Calculated properties

Formula & Case & Theory & Distance from the Se atom to its nearest neighbour, Mg (charge -1) [Å] & Displacement of the Se atom from the lattice site (charge -1) [Å] \\
\hline
tetragonal MgF2 & Se_F center & DD-RSH-CAM & 2.34 & 0.64 \\